Crystal  Space group  Theory  Result
lanthanum iron phosphide (LaFeP)  P4/nmm, #129  r2SCAN+rVV10  lanthanum electric field gradient (Vzz) -7.93 ×10²¹ V/m²; EFG asymmetry parameter η at the La site 0.00; magnitude of the La quadrupole coupling constant 39.5 MHz; highest ν_NQR(La) 8.47 MHz; iron electric field gradient (Vzz) -1.93 ×10²¹ V/m²; EFG asymmetry parameter η at the Fe site 0.00
Ac-Rh-Sn compound AcRh2Sn  R-3m, #166  r²SCAN  actinium electric field gradient (Vzz) -37.7 ×10²¹ V/m²; EFG asymmetry parameter η at the Ac site 0.00; rhodium electric field gradient (Vzz) 8.02 ×10²¹ V/m²; EFG asymmetry parameter η at the Rh site 0.00; tin electric field gradient (Vzz) 15.7 ×10²¹ V/m²; EFG asymmetry parameter η at the Sn site 0.00